the reaction NiCp(NO)* → Ni(Cp)* + NO* on Si-terminated NiSi2(111) precovered with 5.2 CH3 per nm² (surface cell area 1.15 nm²) was studied in harmonic transition-state theory on r2SCAN+rVV10//rev-vdW-DF2 (remark: the same calculation in rev-vdW-DF2 missed its lab check on clean surfaces' barriers; may be too fast, as any rise to the separated fragments isn't counted), where its log10 of the forward rate constant in s⁻¹ (200 °C) equals 6.9, its log10 of the forward rate constant in s⁻¹ (300 °C) equals 8.1, its log10 of the forward rate constant in s⁻¹ (400 °C) equals 9.0 and its log10 of the reaction probability per collision from the gas (300 °C, if the layer doesn't block it) equals 0.0.
Within harmonic transition-state theory on RPBE//rev-vdW-DF2, the reaction SiH2I2* → SiH2I* + I* on Co/Si-terminated CoSi(100) precovered with 20.5 Co per nm² (1.17 nm² cell) (remark: an adsorbed state may be short-lived; it may split as it lands; further bonds break past the saddle) is found to have a log10 of the forward rate constant in s⁻¹ (200 °C) of 11.0, a log10 of the forward rate constant in s⁻¹ (300 °C) of 11.3 and a log10 of the forward rate constant in s⁻¹ (400 °C) of 11.5.
the surface reaction HCOOH_ads → CHOH_ads + O_ads on Ru(0001) with 2.9 × 10¹⁴ cm⁻² of preadsorbed CH2CHCH2 (surface cell area 1.02 nm²) was studied in harmonic transition-state theory on optB88-vdW//rev-vdW-DF2 (remark: the same calculation in rev-vdW-DF2 missed its lab check on clean surfaces' barriers), where its log10 of the forward rate constant in s⁻¹ (200 °C) equals 4.8, its log10 of the forward rate constant in s⁻¹ (300 °C) equals 6.1 and its log10 of the forward rate constant in s⁻¹ (400 °C) equals 7.1.
the surface reaction Ir(CH2CHCH2)3_ads → Ir(CH2CHCH2)2(CH2CHCH)_ads + H_ads on Ir(111) with 3.7 × 10¹⁴ cm⁻² of preadsorbed NH (surface cell area 1.61 nm²) was studied in harmonic transition-state theory on optB88-vdW//rev-vdW-DF2 (remark: the same calculation in rev-vdW-DF2 missed its lab check on clean surfaces' barriers; the layer rearranges into a lower form than its reference; counts from the reactant's rearranged layer; the top may be too high, as its layer is in a higher form than the reactant's; the search may have missed a lower arrangement of the layer; the barrier may be far too high, as the top wasn't joined to the reactant; the barrier may be too low, as DFT didn't follow the whole path; no saddle, as the path falls straight to the products; may be too fast, as any rise to the separated fragments isn't counted), where its log10 of the forward rate constant in s⁻¹ (200 °C) equals 5.2, its log10 of the forward rate constant in s⁻¹ (300 °C) equals 6.6 and its log10 of the forward rate constant in s⁻¹ (400 °C) equals 7.5.
Within harmonic transition-state theory on rev-vdW-DF2, the reaction NiCp(NO)* → Ni(cyclo[CCHCHCHCH])(NO)* + H* on Ni-terminated δ-Ni2Si(100) (axes b < a < c) precovered with 22.9 Ni per nm² (surface cell area 1.05 nm²) (remark: this method missed its lab check on clean surfaces' barriers; the program warned about an electronic state; may be too fast, as any rise to the separated fragments isn't counted) is found to have a log10 of the forward rate constant in s⁻¹ (200 °C) of 5.9, a log10 of the forward rate constant in s⁻¹ (300 °C) of 7.1, a log10 of the forward rate constant in s⁻¹ (400 °C) of 8.1 and a log10 of the reaction probability per collision from the gas (300 °C) of 0.0.
Within harmonic transition-state theory on RPBE//rev-vdW-DF2, the reaction AlH(CH3)2* + NiCl2* → AlH(CH3)2Cl* + NiCl* on the Al-terminated Ni2Al3(10-11) surface is found to have a log10 of the forward rate constant in s⁻¹ (200 °C, per site at unit coverages) of 6.0, a log10 of the forward rate constant in s⁻¹ (300 °C, per site at unit coverages) of 7.1, a log10 of the forward rate constant in s⁻¹ (400 °C, per site at unit coverages) of 7.8 and a log10 of the backward rate constant in s⁻¹ (300 °C, per site at unit coverages) of 7.1.
Within harmonic transition-state theory on optB88-vdW//rev-vdW-DF2, BI3* dissociation to BI2* + I* at the (321) surface of molybdenum (remark: the same calculation in rev-vdW-DF2 missed its lab check on barriers; an adsorbate has partly split; the saddle is mainly another motion than the bond's breaking; a reactant or product has no intact minimum; further bonds break past the saddle) is found to have a log10 of the forward rate constant in s⁻¹ (200 °C) of 10.6, a log10 of the forward rate constant in s⁻¹ (300 °C) of 11.0 and a log10 of the forward rate constant in s⁻¹ (400 °C) of 11.2.
CNH* → CN* + H*, Al/Cu-terminated η2-CuAl(001), axes b < c < a was studied in harmonic transition-state theory on optB88-vdW//rev-vdW-DF2 (remark: the same calculation in rev-vdW-DF2 missed its lab check on barriers), where its log10 of the forward rate constant in s⁻¹ (200 °C) equals 7.4, its log10 of the forward rate constant in s⁻¹ (300 °C) equals 8.6, its log10 of the forward rate constant in s⁻¹ (400 °C) equals 9.5 and its log10 of the backward rate constant in s⁻¹ (300 °C, per site at unit coverages) equals 0.2.
Within harmonic transition-state theory on rev-vdW-DF2, the reaction Ru(chd)(CO)3* → Ru(cyclo[CH2CHCHCHCHCH])(CO)3* + H* on Al-terminated RuAl(100) precovered with 1.9 CH3CH(CH2)CH3 per nm² (1.61 nm² cell, chd: 1,3-cyclohexadiene) (remark: this method missed its lab check on clean surfaces' barriers; may be too fast, as any rise to the separated fragments isn't counted) is found to have a log10 of the forward rate constant in s⁻¹ (200 °C) of 3.0, a log10 of the forward rate constant in s⁻¹ (300 °C) of 4.9 and a log10 of the forward rate constant in s⁻¹ (400 °C) of 6.2.
the reaction Rh(CH2CHCH2)(CO)2* → Rh(CO)2* + CH2CHCH2* on Rh(111) precovered with 2.0 CH2CHCH2 per nm² (1.01 nm² cell) was studied in harmonic transition-state theory on RPBE//rev-vdW-DF2 (remark: the layer rearranges into a higher form than its reference, and a lower one may exist; DFT didn't follow the whole path; may be too fast, as any rise to the separated fragments isn't counted), where its log10 of the forward rate constant in s⁻¹ (200 °C) equals -4.2, its log10 of the forward rate constant in s⁻¹ (300 °C) equals -1.3, its log10 of the forward rate constant in s⁻¹ (400 °C) equals 0.7 and its log10 of the reaction probability per collision from the gas (300 °C, if the layer doesn't block it) equals -9.9.
the reaction Si2H6* → 2 SiH3* on Ni/Si-terminated NiSi(111) precovered with 1.9 Me-amd per nm² (1.54 nm² cell, Me-amd: N,N'-dimethylacetamidinate) was studied in harmonic transition-state theory on rev-vdW-DF2 (remark: this method missed its lab check on clean surfaces' barriers; an adsorbed state may be short-lived; the search may have missed a lower arrangement of the layer; the barrier may be far too high, as the top wasn't joined to the reactant; getting through the layer probably has a higher barrier; no saddle, as the path falls straight to the products), where its log10 of the forward rate constant in s⁻¹ (200 °C) equals 6.6, its log10 of the forward rate constant in s⁻¹ (300 °C) equals 7.2 and its log10 of the forward rate constant in s⁻¹ (400 °C) equals 7.6.
Within harmonic transition-state theory on optB88-vdW//rev-vdW-DF2, the reaction Mo((CH3)3CN)2(N(CH3)2)* → Mo((CH3)3CN)2* + N(CH3)2* on Mo/Si-terminated tetragonal MoSi2(110) (remark: the same calculation in rev-vdW-DF2 missed its lab check on barriers) is found to have a log10 of the forward rate constant in s⁻¹ (200 °C) of 9.3, a log10 of the forward rate constant in s⁻¹ (300 °C) of 10.0, a log10 of the forward rate constant in s⁻¹ (400 °C) of 10.5 and a log10 of the backward rate constant in s⁻¹ (300 °C, per site at unit coverages) of 7.0.